DFT results

According to r2SCAN+rVV10, a neutral Sb atom on Ge's site in hydrogen-terminated Ge(110) surface (1.36 nm² surface cell) has a mean Sb–host bond length with Sb in the top atomic layer of 2.79 Å, a mean Sb–host bond length with Sb one atomic layer below the topmost layer of 2.64 Å, an average antimony–host bond length (antimony in the third atomic layer) of 2.63 Å, a mean length of the Sb atom's bonds to the host (in the fourth atomic layer) of 2.63 Å, an average Sb–host bond length for Sb in the sixth atomic layer of 2.63 Å and a mean length of the Sb atom's bonds to the host (in the top atomic layer, without that site's H) of 2.64 Å. According to r2SCAN+rVV10, a neutral Sb atom on Si's site in −1.5% biaxially strained Si(001)-2×1 with H termination (2.29 nm² supercell) (remark: a state is metallic, and so sensitive to the k-mesh) has a mean length of the Sb atom's bonds to the host (in the top atomic layer) of 2.59 Å, a mean length of the Sb atom's bonds to the host (in the third atomic layer (between the dimer rows)) of 2.57 Å, a mean length of the Sb atom's bonds to the host (in the third atomic layer (under a dimer row)) of 2.54 Å, a mean length of the Sb atom's bonds to the host (in the fourth atomic layer (between the dimer rows)) of 2.57 Å, a mean length of the Sb atom's bonds to the host (in the fourth atomic layer (under a dimer row)) of 2.52 Å and a mean length of the Sb atom's bonds to the host (in the sixth atomic layer) of 2.54 Å. According to r2SCAN+rVV10, a neutral Sb atom on Si's site in clean Si(001)-2×1 terminated by a monolayer of Ge (2.36 nm² surface cell) has a mean length of the Sb atom's bonds to the host (in the ninth atomic layer) of 2.55 Å.